Within DFT-PBEsol, TaMnAl2 in No. 123 (lattice parameters set to VMnAl2 values) is found to have a shear sound speed (polycrystalline) of 2.964 km/s and a Debye temperature from elastic constants of 416.8 K. Within DFT (r2SCAN), IrHgO4 in No. 10 (remark: doubtful: it includes the strain energy of another functional's geometry) is found to have a ΔH_f of -0.36 eV per atom.